Computed values

- adsorbed BH$_{3}$ on Ru(0001) with preadsorbed Cl at 6.9 atoms/nm², simulation cell of 1.02 nm² in the surface plane: optB88-vdW//rev-vdW-DF2 (remark: the same calculation in rev-vdW-DF2 missed its lab check on clean surfaces) surface binding energy of the adsorbate, E$_{b}$ (negative if bound) -1.38 eV, E$_{ads}$ − E$_{ads}$(clean surface), positive if weaker 1.38 eV